[r2SCAN+rVV10] otherwise H-covered Si(001)-2×1, reaction Ge2H6(g) → GeH3* + GeH3* (dissociative adsorption; GeH3 goes to the Si atom and GeH3 to the C atom) at the two atoms of one dimer (bare Si and bare C), 2.36 nm² cell (remark: this method missed its lab check on barriers): activation energy from the adsorbed state = 0.57 eV, apparent activation energy (TS relative to the separated reactants) = 0.18 eV, energetic span of the reaction path (largest rise from any state to a later one) = 0.57 eV
[r2SCAN meta-GGA] amorphous InGaZnO4 of low density (5.24 g/cm³), O atom (bonded to 1 In and 3 Ga; to 3 Ga without the defect; 2.66 Å from the defect) at interstitial H (charge -1; as H on metal; nearest metals Ga at 1.5 Å, Zn at 2.7 Å, Ga at 2.8 Å, Ga at 3.0 Å and In at 3.0 Å) (remark: not checked against measurements; a learned potential made the glass; usually not the lowest form at this charge; without the cell's charged background, about 0.2 eV higher per unit of positive charge; with the core hole its sign may differ): initial-state ΔBE(O 1s) vs. the O mean in the defect-free film = 0.20 eV, initial-state ΔBE(O 1s) vs. the same atom without the defect = -0.05 eV
[rev-vdW-DF2] one Au atom on free-standing monolayer 1H-TaS2 with one S vacancy in the upper face, at the transition state for passing through: out-of-plane position relative to the sheet center plane = -0.24 Å, QB(Au) = -0.56 e, Hirshfeld magnetic moment of Au = 0.00 μB, total magnetization = 0 μB, r_min(Au–S) = 2.50 Å, r_min(Au–Ta) = 2.51 Å
[HSE06 on r2SCAN geometries] a-In-Zn-O (cation ratio In:Zn = 1:3), In atom (bonded to 5 O at 2.10 to 2.26 Å), quenched, defect-free, sample ID 1 (remark: such values missed their lab check, which had only other elements; a learned potential made the glass): C_Q(¹¹⁵In) = 257 MHz
[optB88-vdW//r2SCAN+rVV10] bare TiN(100) slab, reaction [CH3S]* + Ru(EtCp)2 → EtCp* + [CH3S]Ru(EtCp) (Ru(EtCp)2 = bis(ethylcyclopentadienyl)ruthenium) at a full inhibitor layer of methanethiol (bound by MeSH → CH3S* + ½ H2; 6.2 per nm²), less one molecule per cell,, A = 1.78 nm² per cell (remark: not checked against measurements): reaction energy including product desorption, relative to the separated reactants = 3.71 eV
[r2SCAN on r2SCAN+rVV10 geometries] HfO2 (amorphous, 6.7 surface F per nm²) (remark: one small patch, and a learned potential made the glass; the surface is metastable, as it has a lower form): electronic relative permittivity at the centre of a thin slab, normal to its plane = 4.3
[r2SCAN+rVV10] x = 1.75 composition of a-SiOₓ modeled by Si40O70, reaction Si-Si + H2O → Si-OH + H-Si of one molecule with one Si-Si bond, at one 2.32 Å bond picked for a low transition state and as typical, with the attacked Si bonded to 3 O and 1 Si, and the leaving Si to 3 O and 1 Si at angles of 103°, 111° and 119° to the bond (remark: barely checked against measurements; the glass is a bond-switching model; other bonds change too; probably about 0.2 eV too low, to judge by coupled cluster on molecules): transition-state energy relative to the gas-phase molecule and pristine glass = 1.52 eV, E_act with respect to the molecule's most favorable state next to the bond = 2.05 eV
[r2SCAN+rVV10] Si0.5Ge0.5(100)-(2×1) with its dimer atoms each bearing one H, etch step (*Ge)2SiF2 + HF(g) → (*Ge)SiF3 + *GeH (HF breaking the Si-Ge back bond; once the site has reacted with 1 HF), initial bond lengths at one Si site: Si–F 1.60 and 1.60 Å, Si–Ge 2.37 and 2.37 Å, cell area 1.22 nm² (remark: not checked against measurements; one random arrangement of the alloy): energy of adsorption before the reaction step (negative if bound) = -0.30 eV, ΔE_rxn (separated reactants → product) = -1.16 eV
[harmonic transition-state theory on RPBE//rev-vdW-DF2] splitting of chemisorbed CH3C(CH)OH into adsorbed CH3C(CH)O and a hydrogen adatom on Al-terminated RuAl(100): log10 of the rate constant of the forward reaction in s⁻¹ at 200 °C = 9.1, log10 of the rate constant of the forward reaction in s⁻¹ at 300 °C = 9.7, log10 of the rate constant of the forward reaction in s⁻¹ at 400 °C = 10.1, log10 of the reverse rate constant in s⁻¹ at 300 °C, per site at unit coverages = 0.3
[r2SCAN+rVV10//rev-vdW-DF2] dissociation of adsorbed CH3CH2OH into adsorbed CH2CH2OH and H on Ir(111) (remark: not checked against measurements): reaction energy for separately adsorbed reactants and products = -0.36 eV
[B2GP-PLYP-D3(BJ)//ωB97X-D3(BJ)] reaction CoF(NH2)(g) → Co(NH2)(g) + F(g) (remark: not checked against measurements): bond dissociation energy at 0 K = 5.64 eV
[r2SCAN+rVV10//rev-vdW-DF2] the reaction RhF6* + Al* → RhF5* + AlF* on Al/Rh-terminated RhAl(110) (remark: this method puts whole depositions too far uphill): reaction energy for separately adsorbed reactants and products = -5.01 eV
[r2SCAN on r2SCAN+rVV10 geometries] amorphous Si44N62H26 (a model of SiN:H at 20 at.% H concentration), one Ne atom, at the diffusion-path bottleneck for a single cell, surrounding ring of 6 Si and 6 N, nearest atom of the undisturbed glass 1.18 Å from the centre, closest gas–glass pair Ne–H at 1.85 Å (remark: not checked against measurements; the glass is a bond-switching model): permeation barrier (highest point on the lowest-barrier path through the glass, relative to the free gas) = 1.99 eV, activation energy for diffusion, from the most stable site to the top of the easiest path through the glass = 2.05 eV
[rev-vdW-DF2] Al/Ir-terminated IrAl(110) with one Ir atom 0.3 Å below the surface replaced by P, P moves off-site on relaxation (remark: this method missed its lab check on pure metals): ΔE for host + PH3(g) → host with P in place of one Ir + 3/2 H2(g) + Ir(s) = 0.66 eV, solute segregation energy (zero at the corresponding site 4.4 Å deep, negative where this site is more stable) = -2.22 eV
[r2SCAN meta-GGA] amorphous phase of In-Ga-Zn-O with 1:3:2 cation stoichiometry, O atom (neighbours Ga at 1.87 Å (which has 4 O), Ga at 1.95 Å (5 O), In at 2.25 Å (5 O); H at 2.21 Å; 2.21 Å from the defect) at interstitial H (charge 0; as H on metal; nearest metals Zn at 1.9 Å, In at 2.2 Å, Ga at 2.2 Å, Ga at 3.1 Å and Ga at 3.3 Å) (remark: a learned potential made the glass; the structure isn't a minimum in HSE06; this form is never the stable one in HSE06): isotropic hyperfine interaction constant of the ¹⁷O nucleus = -42.7 MHz, ¹⁷O hyperfine coupling Axx (smallest-magnitude principal value) = -19.6 MHz, intermediate-magnitude principal value of the ¹⁷O hyperfine tensor = -19.9 MHz, ¹⁷O hyperfine principal value (largest in magnitude) = -88.6 MHz
[harmonic transition-state theory on RPBE//rev-vdW-DF2] surface reaction Mo(OH)Cl4_ads → MoCl4_ads + OH_ads over Mo(110): log10 of the rate constant of the forward reaction in s⁻¹ at 200 °C = 10.2, log10 of the rate constant of the forward reaction in s⁻¹ at 300 °C = 10.7, log10 of the rate constant of the forward reaction in s⁻¹ at 400 °C = 11.1, log10 of the reverse rate constant in s⁻¹ at 300 °C, per site at unit coverages = 2.2
[DD-PBE0] vacant O site in amorphous In–Ga oxide (In:Ga = 3:1), mean over sites, EF = Ec, versus ½O2 (remark: a learned potential made the glass; not checked against measurements; some of its traps are shallow in r2SCAN, and may ionise in a larger cell): E_f (q = 0) = 3.55 eV
[scalar-relativistic MP2] isolated system of one neutral vanadium atom and one neutral manganese atom, spin treatment: unrestricted, state: lowest found (remark: less sure, as one determinant describes the pair poorly; unlike r2SCAN's): net unpaired electron count at an internuclear distance of 1.4 Å = 2
[rev-vdW-DF2] sublimation 1/2 Zr2(C8H13O3)2(OiPr)6(s) → ZrC17H34O6(g) (C8H13O3 has SMILES CC([O-])=CC(=O)OC(C)(C)C), crystal of discrete molecules packed in P-1, 2 f.u. in the primitive cell (remark: this method missed its lab check on differences between like compounds): zero-point energy change on sublimation = -5.6 kJ mol⁻¹
[optB88-vdW//rev-vdW-DF2] SiH3SiH2SiH2* → SiH3SiH2* + SiH2* on Si-terminated C54-TiSi2(111) (remark: not checked against measurements): reaction energy for separately adsorbed reactants and products = -0.12 eV
[r2SCAN meta-GGA] SiGe (F-43m) with B replacing 0.926% of the Ge atoms (2.2×10²⁰ cm⁻³), chemically ordered alloy, periodic neutral impurities, r2SCAN lattice of the undoped host, spin-orbit coupling neglected (remark: not checked against measurements): band velocity at EF normalised to the undoped value after correction for band folding by the dopant array = 0.99, unfolded spectral weight at the Fermi level = 99 %, boron admixture in the band at the Fermi energy = 0.6 %, Fermi-surface band character from the original atom on the dopant site, before substitution = 0.6 %
[transition-state theory on RPBE//r2SCAN+rVV10] bare (101) surface of anatase TiO2, reaction MoO2Cl* → MoO2* + Cl* (further dissociation; following MoO2Cl2 → MoO2Cl* + Cl*; the grafted Mo is bonded to two O of the surface), A = 1.16 nm² per surface cell (remark: not checked against measurements): log10 k (k in s⁻¹) at 100 °C = -5.9, log10 k (k in s⁻¹) at 200 °C = -2.1, log10 k (k in s⁻¹) at 300 °C = 0.3, log10 k (k in s⁻¹) at 400 °C = 2.1
[r2SCAN + Boltzmann transport with a constant mean free path] Ni3Te2 (P21/m), r2SCAN structure, axes b < a < c (remark: this method missed its lab check; a component's sign depends on the scattering that is assumed; the bands' parts of the mean Hall coefficient nearly cancel, so unequal scattering could change even its sign): orientationally averaged weak-field ordinary Hall coefficient at 295 K = 1.02 ×10⁻¹⁰ m³/C
[r2SCAN+rVV10] Si(100)-(2×1), with one H on each dimer atom, reaction Si-H* + MoO2Cl2 → Si-Cl* + MoHO2Cl at a full inhibitor layer of butylphosphonic acid (bound by BuPO3H2 + H* → PC4H10O3* + H2; 5.1 per nm²), less one molecule per cell,, 1.18 nm² cell (remark: not checked against measurements): adsorbed-product state energy with respect to the isolated reactants = -0.34 eV, reaction energy including product desorption, relative to the separated reactants = 1.03 eV